DFT results

Compound & Symmetry & System & Theory & Result \\
\hline
MgPtAgGa & F-43m & - & r²SCAN & average DOS within approximately ±0.2 eV of the Fermi level 0.287 states/eV per atom; Fermi-surface average of v$_F$ 11.41 10⁵ m/s \\
Ba4Au3 & - & (10-11) film, about 9 Å thick, with Sr for the outermost Ba & r²SCAN & average DOS within approximately ±0.2 eV of the Fermi level 0.992 states/eV per atom \\
Sc$_4$Zn$_3$Al & R$\bar{3}$m, no. 166 & (11$\bar{2}$0) face, film 4.7 angstroms in thickness & PBEsol & average DOS within approximately ±0.2 eV of the Fermi level 1.384 states/eV per atom \\
LaTiSb2 & P4/nmm & - & OFR2 & average DOS within approximately ±0.2 eV of the Fermi level 0.771 states/eV per atom \\
MgScGa & P6$_3$/mmc, no. 194 & (10$\bar{1}$0) face, film 4.1 angstroms in thickness & PBEsol & average DOS within approximately ±0.2 eV of the Fermi level 1.227 states/eV per atom \\
Sc$_3$ZnAl$_2$ & P4/mmm, no. 123 & (110) face, film 9.3 angstroms in thickness & r²SCAN & average DOS within approximately ±0.2 eV of the Fermi level 0.622 states/eV per atom \\
CrIr & Pmma, no. 51 & - & r²SCAN & average DOS within approximately ±0.2 eV of the Fermi level 0.828 states/eV per atom \\
ScPdAuZn & F$\bar{4}$3m, no. 216 & (110) face, film 13.5 angstroms in thickness & HSE06 & average DOS within approximately ±0.2 eV of the Fermi level 0.413 states/eV per atom \\